Computed values

Within transition-state theory on ωB97M(2)//PBE0-D3(BJ), the gas-phase reaction W(NtBu)2(OiPr)2 → W(NtBu)2H(OiPr) + Me2CO (remark: not checked against measurements) is found to have a log10 of the high-pressure rate constant in s⁻¹ (200 °C) of -3.5, a log10 of the high-pressure rate constant in s⁻¹ (300 °C) of -0.5 and a log10 of the high-pressure rate constant in s⁻¹ (400 °C) of 1.6.

the gas-phase reaction SiH3Et → SiH2 + C2H6 was studied in transition-state theory on r2SCAN-D4//PBE0-D3(BJ) (remark: not checked against measurements), where its log10 of the high-pressure rate constant in s⁻¹ (200 °C) equals -16.4, its log10 of the high-pressure rate constant in s⁻¹ (300 °C) equals -11.1 and its log10 of the high-pressure rate constant in s⁻¹ (400 °C) equals -7.4.

Within transition-state theory on ωB97M-V//PBE0-D3(BJ), the gas-phase reaction TeH(OtBu) → Te + tBuOH (remark: not checked against measurements; the products need a change of spin) is found to have a log10 of the high-pressure rate constant in s⁻¹ (200 °C) of -5.2, a log10 of the high-pressure rate constant in s⁻¹ (300 °C) of -2.0 and a log10 of the high-pressure rate constant in s⁻¹ (400 °C) of 0.3.

Within transition-state theory on r2SCAN-D4//PBE0-D3(BJ), the gas-phase reaction Sb(OEt)3 → SbH(OEt)2 + MeCHO (remark: not checked against measurements) is found to have a log10 of the high-pressure rate constant in s⁻¹ (200 °C) of -5.3, a log10 of the high-pressure rate constant in s⁻¹ (300 °C) of -2.1 and a log10 of the high-pressure rate constant in s⁻¹ (400 °C) of 0.2.

Within transition-state theory on CCSD(T)//PBE0-D3(BJ), the gas-phase reaction InH2(nPr) → InH3 + propene (remark: not checked against measurements) is found to have a log10 of the high-pressure rate constant in s⁻¹ (200 °C) of -2.7, a log10 of the high-pressure rate constant in s⁻¹ (300 °C) of 0.0 and a log10 of the high-pressure rate constant in s⁻¹ (400 °C) of 1.9.

Within transition-state theory on PBE0-D3(BJ), the gas-phase reaction ZnH(NEt2) → Zn + HNEt2 (remark: not checked against measurements) is found to have a log10 of the high-pressure rate constant in s⁻¹ (200 °C) of -13.7, a log10 of the high-pressure rate constant in s⁻¹ (300 °C) of -8.9 and a log10 of the high-pressure rate constant in s⁻¹ (400 °C) of -5.6.

Within transition-state theory on ωB97M-V//PBE0-D3(BJ), the gas-phase reaction ZnHEt → ZnH2 + C2H4 (remark: not checked against measurements) is found to have a log10 of the high-pressure rate constant in s⁻¹ (200 °C) of -7.9, a log10 of the high-pressure rate constant in s⁻¹ (300 °C) of -4.3 and a log10 of the high-pressure rate constant in s⁻¹ (400 °C) of -1.7.

Within transition-state theory on r2SCAN-D4//PBE0-D3(BJ), the gas-phase reaction Ge(OEt)2 → Ge(OH)(OEt) + C2H4 (remark: not checked against measurements) is found to have a log10 of the high-pressure rate constant in s⁻¹ (200 °C) of -13.9, a log10 of the high-pressure rate constant in s⁻¹ (300 °C) of -9.1 and a log10 of the high-pressure rate constant in s⁻¹ (400 °C) of -5.7.

Within transition-state theory on r2SCAN-D4//PBE0-D3(BJ), the gas-phase reaction GeMe3(NMe2) → GeHMe3 + MeN=CH2 (remark: not checked against measurements) is found to have a log10 of the high-pressure rate constant in s⁻¹ (200 °C) of -22.2, a log10 of the high-pressure rate constant in s⁻¹ (300 °C) of -15.9 and a log10 of the high-pressure rate constant in s⁻¹ (400 °C) of -11.5.

the gas-phase reaction Ga(NEt2) → GaH + EtN=CHMe was studied in transition-state theory on ωB97M(2)//PBE0-D3(BJ) (remark: not checked against measurements; the saddle lies below the separated products), where its log10 of the high-pressure rate constant in s⁻¹ (200 °C) equals -1.2, its log10 of the high-pressure rate constant in s⁻¹ (300 °C) equals 1.4 and its log10 of the high-pressure rate constant in s⁻¹ (400 °C) equals 3.3.

the gas-phase reaction SbH2(NHMe) → SbH + MeNH2 was studied in transition-state theory on PBE0-D3(BJ) (remark: not checked against measurements; the products need a change of spin), where its log10 of the high-pressure rate constant in s⁻¹ (200 °C) equals -5.9, its log10 of the high-pressure rate constant in s⁻¹ (300 °C) equals -2.5 and its log10 of the high-pressure rate constant in s⁻¹ (400 °C) equals -0.2.

the gas-phase reaction AsH2(OEt) → AsH + EtOH was studied in transition-state theory on ωB97M-V//PBE0-D3(BJ) (remark: not checked against measurements; the products need a change of spin), where its log10 of the high-pressure rate constant in s⁻¹ (200 °C) equals -10.0, its log10 of the high-pressure rate constant in s⁻¹ (300 °C) equals -5.9 and its log10 of the high-pressure rate constant in s⁻¹ (400 °C) equals -2.9.

the gas-phase reaction TiCl3(NHMe) → TiHCl3 + HN=CH2 was studied in transition-state theory on PBE0-D3(BJ) (remark: not checked against measurements; the saddle lies below the separated products), where its log10 of the high-pressure rate constant in s⁻¹ (200 °C) equals -11.3, its log10 of the high-pressure rate constant in s⁻¹ (300 °C) equals -7.1 and its log10 of the high-pressure rate constant in s⁻¹ (400 °C) equals -4.1.

the gas-phase reaction Sb(NiPr2)3 → SbH(NiPr2)2 + iPrN=CMe2 was studied in transition-state theory on PBE0-D3(BJ) (remark: not checked against measurements), where its log10 of the high-pressure rate constant in s⁻¹ (200 °C) equals -10.2, its log10 of the high-pressure rate constant in s⁻¹ (300 °C) equals -6.0 and its log10 of the high-pressure rate constant in s⁻¹ (400 °C) equals -3.1.

Within transition-state theory on PBE0-D3(BJ), the gas-phase reaction BH2(NEt2) → BH2(NHEt) + C2H4 (remark: not checked against measurements) is found to have a log10 of the high-pressure rate constant in s⁻¹ (200 °C) of -25.1, a log10 of the high-pressure rate constant in s⁻¹ (300 °C) of -18.1 and a log10 of the high-pressure rate constant in s⁻¹ (400 °C) of -13.3.

Within transition-state theory on r2SCAN-D4//PBE0-D3(BJ), the gas-phase reaction P(OEt)3 → P(OH)(OEt)2 + C2H4 (remark: not checked against measurements) is found to have a log10 of the high-pressure rate constant in s⁻¹ (200 °C) of -12.0, a log10 of the high-pressure rate constant in s⁻¹ (300 °C) of -7.5 and a log10 of the high-pressure rate constant in s⁻¹ (400 °C) of -4.4.

Within transition-state theory on r2SCAN-D4//PBE0-D3(BJ), the gas-phase reaction Ta(NMe2)5 → TaH(NMe2)4 + MeN=CH2 (remark: not checked against measurements; the saddle lies below the separated products) is found to have a log10 of the high-pressure rate constant in s⁻¹ (200 °C) of -4.2, a log10 of the high-pressure rate constant in s⁻¹ (300 °C) of -1.2 and a log10 of the high-pressure rate constant in s⁻¹ (400 °C) of 1.0.

the gas-phase reaction SnH3(SiH3) → SnH2 + SiH4 was studied in transition-state theory on PBE0-D3(BJ) (remark: not checked against measurements), where its log10 of the high-pressure rate constant in s⁻¹ (200 °C) equals -1.9, its log10 of the high-pressure rate constant in s⁻¹ (300 °C) equals 0.8 and its log10 of the high-pressure rate constant in s⁻¹ (400 °C) equals 2.6.

the gas-phase reaction Sb(NHMe)3 → SbH(NHMe)2 + HN=CH2 was studied in transition-state theory on ωB97M-V//PBE0-D3(BJ) (remark: not checked against measurements), where its log10 of the high-pressure rate constant in s⁻¹ (200 °C) equals -10.2, its log10 of the high-pressure rate constant in s⁻¹ (300 °C) equals -6.1 and its log10 of the high-pressure rate constant in s⁻¹ (400 °C) equals -3.2.

the gas-phase reaction GeMe3(NHtBu) → GeMe3(NH2) + Me2C=CH2 was studied in transition-state theory on CCSD(T)//PBE0-D3(BJ) (remark: not checked against measurements), where its log10 of the high-pressure rate constant in s⁻¹ (200 °C) equals -17.6, its log10 of the high-pressure rate constant in s⁻¹ (300 °C) equals -12.2 and its log10 of the high-pressure rate constant in s⁻¹ (400 °C) equals -8.4.

Within transition-state theory on CCSD(T)//PBE0-D3(BJ), the gas-phase reaction GeCl3(O2CH) → GeHCl3 + CO2 (remark: not checked against measurements) is found to have a log10 of the high-pressure rate constant in s⁻¹ (200 °C) of -10.6, a log10 of the high-pressure rate constant in s⁻¹ (300 °C) of -6.5 and a log10 of the high-pressure rate constant in s⁻¹ (400 °C) of -3.5.

the gas-phase reaction MoHCl4 → MoCl3 + HCl was studied in transition-state theory on ωB97M-V//PBE0-D3(BJ) (remark: not checked against measurements; unsure, as CCSD(T) disagrees; spin-contaminated; the products need a change of spin), where its log10 of the high-pressure rate constant in s⁻¹ (200 °C) equals 4.9, its log10 of the high-pressure rate constant in s⁻¹ (300 °C) equals 6.6 and its log10 of the high-pressure rate constant in s⁻¹ (400 °C) equals 7.7.

Within transition-state theory on PBE0-D3(BJ), the gas-phase reaction SnMe3(nBu) → SnHMe3 + C4H8 (C4H8: 1-butene) (remark: not checked against measurements) is found to have a log10 of the high-pressure rate constant in s⁻¹ (200 °C) of -20.8, a log10 of the high-pressure rate constant in s⁻¹ (300 °C) of -14.8 and a log10 of the high-pressure rate constant in s⁻¹ (400 °C) of -10.5.

the gas-phase reaction HfCl3(NHiPr) → HfCl3(NH2) + propene was studied in transition-state theory on ωB97M-V//PBE0-D3(BJ) (remark: not checked against measurements), where its log10 of the high-pressure rate constant in s⁻¹ (200 °C) equals -18.4, its log10 of the high-pressure rate constant in s⁻¹ (300 °C) equals -12.7 and its log10 of the high-pressure rate constant in s⁻¹ (400 °C) equals -8.6.

Within transition-state theory on ωB97M(2)//PBE0-D3(BJ), the gas-phase reaction V(NtBu)(NMe2)3 → V(NtBu)H(NMe2)2 + MeN=CH2 (remark: not checked against measurements) is found to have a log10 of the high-pressure rate constant in s⁻¹ (200 °C) of -7.6, a log10 of the high-pressure rate constant in s⁻¹ (300 °C) of -4.0 and a log10 of the high-pressure rate constant in s⁻¹ (400 °C) of -1.5.

Within transition-state theory on ωB97M-V//PBE0-D3(BJ), the gas-phase reaction SiMe3(NEtMe) → SiHMe3 + MeN=CHMe (remark: not checked against measurements) is found to have a log10 of the high-pressure rate constant in s⁻¹ (200 °C) of -22.8, a log10 of the high-pressure rate constant in s⁻¹ (300 °C) of -16.5 and a log10 of the high-pressure rate constant in s⁻¹ (400 °C) of -12.1.

the gas-phase reaction SiHCl3 → SiCl2 + HCl was studied in transition-state theory on CCSD(T)//PBE0-D3(BJ) (remark: not checked against measurements), where its log10 of the high-pressure rate constant in s⁻¹ (200 °C) equals -18.3, its log10 of the high-pressure rate constant in s⁻¹ (300 °C) equals -12.6 and its log10 of the high-pressure rate constant in s⁻¹ (400 °C) equals -8.6.

the gas-phase reaction BH2(OtBu) → BH2(OH) + Me2C=CH2 was studied in transition-state theory on PBE0-D3(BJ) (remark: not checked against measurements), where its log10 of the high-pressure rate constant in s⁻¹ (200 °C) equals -10.2, its log10 of the high-pressure rate constant in s⁻¹ (300 °C) equals -5.9 and its log10 of the high-pressure rate constant in s⁻¹ (400 °C) equals -2.9.

the gas-phase reaction ZnMe(NHiPr) → ZnMe(NH2) + propene was studied in transition-state theory on ωB97M-V//PBE0-D3(BJ) (remark: not checked against measurements), where its log10 of the high-pressure rate constant in s⁻¹ (200 °C) equals -16.9, its log10 of the high-pressure rate constant in s⁻¹ (300 °C) equals -11.7 and its log10 of the high-pressure rate constant in s⁻¹ (400 °C) equals -8.1.

the gas-phase reaction SiH3Cl → SiHCl + H2 was studied in transition-state theory on ωB97M(2)//PBE0-D3(BJ) (remark: not checked against measurements), where its log10 of the high-pressure rate constant in s⁻¹ (200 °C) equals -16.2, its log10 of the high-pressure rate constant in s⁻¹ (300 °C) equals -10.9 and its log10 of the high-pressure rate constant in s⁻¹ (400 °C) equals -7.1.

the gas-phase reaction ZnMe(NEtMe) → ZnHMe + MeN=CHMe was studied in transition-state theory on CCSD(T)//PBE0-D3(BJ) (remark: not checked against measurements), where its log10 of the high-pressure rate constant in s⁻¹ (200 °C) equals -5.1, its log10 of the high-pressure rate constant in s⁻¹ (300 °C) equals -1.8 and its log10 of the high-pressure rate constant in s⁻¹ (400 °C) equals 0.5.

Within transition-state theory on r2SCAN-D4//PBE0-D3(BJ), the gas-phase reaction SnMe3(NEtMe) → SnMe3(NHMe) + C2H4 (remark: not checked against measurements) is found to have a log10 of the high-pressure rate constant in s⁻¹ (200 °C) of -13.0, a log10 of the high-pressure rate constant in s⁻¹ (300 °C) of -8.4 and a log10 of the high-pressure rate constant in s⁻¹ (400 °C) of -5.1.